Calculated properties

## Nb2CSi (space group Pmm2, #25)
DFT-LDA results
formation energy: -0.2 eV per atom

## Co2NiSi6 (space group P-3m1, #164)
HSE06 hybrid DFT results
computed band gap: 0.0 eV

## GaAsSSe3 (space group P1, #1)
HSE06 hybrid DFT results
computed smallest direct gap: 2.425 eV

## SrCaLa2Cu (space group P4/mmm)
DFT (PBEsol) results
bulk modulus: 29 GPa